We ran DFT-HSE06 on Cd4ZnSTeSe3 (space group No. 5) (under uniaxial strain of +2.4% in the [010] direction) and found that its calculated band gap is 1.44 eV. We ran r2SCAN+D3(BJ)-ATM+SOC on BaMg2Si2O7 (space group No. 15) (under uniaxial strain of +2% in the [100] direction) and found that its calculated band gap is 5.45 eV. We ran GAM on Zr6FeZn5 (space group No. 71) and found that its calculated band gap is 0.00 eV. We ran HSEsol on CdMnSi (space group No. 129) and found that its calculated band gap is 0.00 eV. We ran DFT-HSE06 on ScAgZn2 (space group No. 225) and found that its calculated band gap is 0.00 eV. When arsenic monoselenide (space group No. 14) (under uniaxial strain of -2% in the [010] direction) is calculated with rev-vdW-DF2, the calculated band gap is 0.75 eV. Experiment gives unstrained AsSe (amorphous) an optical gap of 1.55 eV (298 K, glass; edge at 15% transmission, 0.178 cm thick (absorption about 8 cm-1), optical transmission). We ran DFT-HSE06 on W6NiGa (space group Pm-3) (+3.6% biaxial strain in the (110) plane, other dimensions held) and found that its calculated band gap is 0.00 eV. We ran HSE12s on HfZr6In (space group No. 38) (under uniaxial strain of +0.8% in the [001] direction) and found that its calculated band gap is 0.00 eV. When La2Ir3CuZn4 (space group No. 115) is calculated with optPBE-vdW, the calculated band gap is 0.00 eV. We ran DFT-HSE06 on Cu9Zn2Ge (space group No. 123) and found that its calculated band gap is 0.00 eV. When Nb2AlN (space group No. 194) ((10-10) biaxial strain, ε = +2.4%) is calculated with r2SCAN+SOC, the calculated band gap is 0.00 eV. When L12 triiron aluminide (space group No. 221) is calculated with PBEsol+SOC, the calculated band gap is 0.00 eV. Experimentally, Fe3Al (Fm-3m) has a band gap of 0 eV (metallic, no gap).